Computed values

Formula & Space group & Method & net magnetic moment μ [μB/atom] \\
\hline
Ba$_5$In$_5$Bi & P-6m2 & GGA-PBE & 0.00 \\